Calculated properties

Compound	Symmetry	System	Method	Result
VMoS₄	P6̄m2	under biaxial strain of +0.5% in the (0001) plane	r2SCAN	mean density of states in a window of roughly ±0.2 eV centred on EF 0.132 states/eV per atom; spin polarization ratio near the Fermi energy -54.85 %; highest spin moment of any atom 0.986 μB
MoNbCN	P3m1	under biaxial strain of -2.4% in the (0001) plane	PBE	mean density of states in a window of roughly ±0.2 eV centred on EF 0.249 states/eV per atom; strain energy Es 26.52 meV atom⁻¹; direction-averaged in-plane stress σip (positive for tension) -17.01 GPa